Calculated properties

H interstitial in amorphous In-Ga-Zn-O (In:Ga:Zn = 10:1:1), EF = E_CBM, μ = ½E(H2)
functional: DD-PBE0
remark: a learned potential made the glass; the activation energy is too high, to judge by measurements
spread (σ) between samples of the lowest formation energy plus long-range migration barrier, charge +1: 0.08 eV

[FeF6]³⁻(aq), octahedral, spin multiplicity 6
functional: ωB97M-V/SMD//B3LYP-D4 with no outer waters
highest occupied molecular orbital (HOMO) energy: -10.050 eV
orbital energy of the possibly diffuse LUMO: 0.840 eV
continuum solvation energy: -1905.8 kJ mol⁻¹
dipole moment about the center of mass: 0.00 D